First-principles data

Co2V2Se3S3 (P-1), 2 + 2 superlattice | r2SCAN | average distance from Se to its 3 nearest neighbors 2.424 Å
In3GaTeSeS2 (Pm), 3:3 superlattice | PBEsol | average distance from Se to its 3 nearest neighbors 2.634 Å | average distance from Te to its 3 nearest neighbors 2.760 Å
TiSnSe2S2 (Cm), 1:1 superlattice | r²SCAN+D3(BJ) | average distance from Se to its 3 nearest neighbors 2.638 Å | average distance from S to its 3 nearest neighbors 2.510 Å
Ta2Te2Se3S3 (C2), 2:2 superlattice | PBEsol | average distance from Se to its 3 nearest neighbors 2.659 Å | average distance from S to its 3 nearest neighbors 2.560 Å
InSeH (Pm) | HSE06+D3 | average distance from Se to its 3 nearest neighbors 2.639 Å